formula  symmetry  system  method  remark  result  observed
FeGe2  I4/mcm  (101) surface, 3.7 Å film  MACE-MPA-0 (machine-learned potential)  not the ground state  surface energy per unit area 0.96 J m⁻²  -
As1 Ga1 Ni1 Pd1  Pmn2$_1$  (100) slab, 5.2-Å-thick slab  DFT (r2SCAN)  -  mean nearest-neighbour distance 2.361 Å; slab thickness between the outermost nuclei 3.478 Å; shortest nearest-neighbor distance 2.288 Å  -
Mo2 Ta1 W1  Fm$\bar{3}$m  -  DFT-PBEsol  -  cell parameter a 6.336 Å; calculated density 14.54 g/cm3; mean nearest-neighbour distance 2.744 Å; shortest nearest-neighbor distance 2.744 Å  -
In1 N3 Sc2  I4/mmm  -  DFT (r2SCAN)  -  V/N 11.8 A^3/atom  -
As2 O1 Sr4  I4/mmm  Ca at the Sr position (10-fold site), 1 out of 20  DFT-PBEsol  doubtful  substitutional energy 0.18 eV  -
Hg1 Mg1 Se2  R3m  P at the Se position (next to 1 Hg and 3 Mg), 1 out of 14  DFT (r2SCAN)  -  substitutional energy 2.55 eV  -
Li4 Nb3 Ti1  R$\bar{3}$m  with -1% equibiaxial strain applied parallel to (111)  DFT-PBEsol  -  density of states N(E) averaged over approximately E$_F$ ± 0.4 eV 0.639 states/eV per atom  -
Ba  Im-3m  -  DFT (LDA)  -  bulk elastic modulus 10 GPa  bulk modulus 10 GPa
Ge1 Mg2 O6 Si1  R3  -  PBE+D3  doubtful: it includes the strain energy of another functional's geometry  formation energy -2.49 eV per atom  -
hexagonal close-packed cadmium  -  -  WC  -  density of states N(E) averaged over approximately E$_F$ ± 0.4 eV 0.271 states/eV per atom  -
w-boron nitride  P6$_3$mc  (11$\bar{2}$0) slab, 7.7-Å-thick slab  DFT-PBE  -  mean nearest-neighbour distance 1.500 Å; slab thickness between the outermost nuclei 6.302 Å; shortest nearest-neighbor distance 1.418 Å  -
Pd1 S6 Ta2  C2/m  neutral interstitial H, 27-atom supercell, elemental reference states  rev-vdW-DF2  -  defect formation energy 0.20 eV  -
Bi1 Cu1 O1 Se1  P4/nmm  (100) slab, 5.8-Å-thick slab  DFT (LDA)  -  surface energy per unit area 0.73 J m⁻²  -
Cd1 Mg1 Te3 Zn1  P6$_3$mc  (10$\bar{1}$0) slab, 3.9-Å-thick slab  revPBE  -  CBM depth below vacuum 2.94 eV  -
Heusler FeCo$_2$In  Fm$\bar{3}$m  (110) slab, 6.2-Å-thick slab  PW91  doubtful: it includes the strain energy of another functional's geometry  surface energy per unit area 1.69 J m⁻²  -
Hf3 S8 Ti1  P2/m  ultrathin sheet, 2-layer stack  hybrid DFT (HSE06)  -  theoretical minimum direct energy gap 1.579 eV  -
BiSbSeTe2  Pm  sheet, 1 layer  DFT (r2SCAN)  doubtful: it includes the strain energy of another functional's geometry  formation energy -0.23 eV per atom  -
In2GaPSb2  Imm2  (010) surface, 20.0 Å film  DFT-PBE  -  surface energy per unit area 0.38 J m⁻²  -
Ti2CuAl  Pmmm  (110) surface, 6.9 Å film  DFT-PBEsol  -  density of states N(E) averaged over approximately E$_F$ ± 0.2 eV 1.131 states/eV per atom  -
Rb2PbSnCl6  P4/m  -  PET-OMat-S (machine-learned potential)  -  single-crystal elastic constant C44 6.59 GPa; Γ-point frequency of the computational cell's topmost phonon branch 221.8 cm^-1  -
vanadium diselenide  P$\bar{3}$m1  neutral interstitial B, biaxial ε$_∥$ = +1.5% on (0001), 24 atoms/cell  PBE+D3(BJ)  -  density of states N(E) averaged over approximately E$_F$ ± 0.4 eV 0.622 states/eV per atom; spin polarisation of the electronic states near the Fermi level 2.23 %; total magnetic moment per cell 1.943 μ_B; largest local magnetic moment (spin contribution) 0.519 μ_B  -
In3 P2 Sb1  I$\bar{4}$m2  -  DFT-PBEsol  -  V/N 28.3 A^3/atom  -
PdNiSi2  Pmn21  (010) surface, 10.7 Å film  DFT-PBEsol  -  vacuum work function 4.77 eV  -
Ge1 Sb2 Se1 Te3  -  neutral Ge vacancy defect in a sheet, 28-atom supercell  DFT-PBEsol  doubtful  vacuum work function 5.85 eV  -